Compound & Case & Theory & Remark & Result \\
\hline
NiCl2(10-14) with an extra NiCl2 formula unit & reaction Ni* + 2 Cl* + 2 HNMe2(g) → Ni(NMe2)2(g) + 2 HCl(g) at the added Ni atom (originally bonded to 4 Cl), 1.44 nm² surface cell & ωB97M-V//r²SCAN+rVV10 & r2SCAN+rVV10 missed its lab check on which materials etch; its electronic state is in doubt & overall reaction energy per atom removed 3.62 eV \\
HI on Ru(0001) with 0.6 p-cymene nm⁻² preadsorbed & 1.59 nm² cell, cymene: p-cymene & rev-vdW-DF2 & an adsorbed state may be short-lived & shortest I-Ru distance (adsorbate I, surface Ru) 2.69 Å; iodine–hydrogen bond length in the adsorbate 1.73 Å \\
SiH3Cl adsorbed on Si-terminated IrSi(011) (axes b < a < c) precovered with 4.4 PF3 per nm² & 1.57 nm² cell & optB88-vdW//rev-vdW-DF2 & the same calculation in rev-vdW-DF2 missed its lab check on clean surfaces; an adsorbed state may be short-lived & change in adsorbate binding energy from the clean surface (positive = weakened, negative = strengthened) 0.03 eV \\
amorphous-phase Ga2O3 & O atom (bonded to 2 Ga; 3.00 Å from the defect) at interstitial H (charge +1; as a hydroxyl; nearest metals Ga at 2.4 Å, Ga at 2.5 Å, Ga at 2.7 Å, Ga at 3.0 Å and Ga at 3.5 Å) & r²SCAN & such values missed their lab check; a learned potential made the glass; includes a lasting rearrangement of the glass & C_Q (e²qQ/h) of ¹⁷O -5.87 MHz; electric-field-gradient (EFG) asymmetry η 0.31 \\
amorphous Y2O3 & one H2 molecule, at one cell's lowest site, centred 2.44 Å from the nearest atom of the undisturbed glass, closest contact H to O 2.10 Å & r²SCAN+rVV10 & not checked against measurements; a learned potential made the glass; for the intact gas, which may also react with the glass & solution energy (relative to the free gas, negative if bound) -0.06 eV; E_sol(with ZPE) − E_sol(without ZPE) 0.14 eV \\
amorphous organosilicate dielectric (SiCOH) averaging 0.33 methyl groups per silicon atom (simulated as Si30C10O55H30) & reaction Si-CH3 + CH3OH → Si-OCH3 + CH4 of one molecule with one Si-CH3 bond, attack on Si bonded to 3 O and 1 C, cleaving one 1.84 Å bond to C that carries 3 H and 1 Si, at 110°, 111° and 112° to that bond, site chosen for low TS energy & rev-vdW-DF2 on r²SCAN+rVV10 geometries & not checked against measurements; the glass is a bond-switching model & encounter complex energy relative to the infinitely separated molecule and glass -0.49 eV \\
cubic SrTiO3 (Pm-3m) with Ce on 12.5% of the Ti sites (2.1×10²¹ cm⁻³) & periodic array of neutral dopants, at the undoped r2SCAN lattice, no spin-orbit coupling & LAK on r²SCAN geometries & not checked against measurements; forms that distort the whole host were lower & ΔE_C on doping, lowest sublevel of the split edge 0.069 eV; spectral weight of the lowest level formed by splitting of the conduction band edge E_c 64 %; energy shift on doping of the second-lowest component of the split conduction band minimum 0.716 eV; spectral weight of the second-lowest sublevel of the split CBM 31 % \\
amorphous indium-zinc oxide (5:1 In:Zn) & 13 O atoms (those within 4 Å of the defect) at an O vacancy (charge 0; the missing O was bonded to 3 In; nearest metals In at 1.5 Å, In at 1.9 Å, In at 2.7 Å, In at 2.8 Å and Zn at 2.9 Å) & r²SCAN & not checked against measurements; a learned potential made the glass & mean initial-state chemical shift in O 1s binding energy with respect to the same sites in the defect-free host 0.19 eV \\